Crystal	Space group	System	Theory	Remark	Specific surface energy [J m⁻²]
Sn6Pd4La (001) surface	No. 121	5.0 Å thick film	DFT-PBEsol	-	0.84
Cu2BaSi (10-10) surface	No. 194	10.7 Å thick film	r²SCAN+SOC	-	1.09
BaPdP	P63/mmc	(11-20) surface, 10.4 Å film	DFT-r2SCAN	-	0.88
TaTi2Ge6 (001) surface	No. 21	6.7 Å thick film	DFT-PBEsol	-	1.77
Cu2AgCa2 (100) surface	No. 15	14.2 Å thick film	DFT-r2SCAN	-	0.81
Pd8SbSe2 (110) surface	No. 12	7.7 Å thick film	HISS	doubtful: it includes the strain energy of another functional's geometry	0.84
In2Al3N5	C2	(100) surface, 7.3 Å film	DFT-HSE06	-	2.74
VNi2Zn	P4/mmm	(110) surface, 7.2 Å film	r²SCAN+rVV10	-	2.73
AlCuNiZr (110) surface	No. 216	4.3 Å thick film	DFT-r2SCAN	-	1.81
InIr2Mg (110) surface	No. 225	6.7 Å thick film	HISS	doubtful: it includes the strain energy of another functional's geometry	1.99
ZrCoSi3	Cmmm	(100) surface, 7.6 Å film	DFT-PBEsol	-	2.07
Pd4RhSc5 (101) surface	No. 123	12.8 Å thick film	DFT-r2SCAN	-	1.74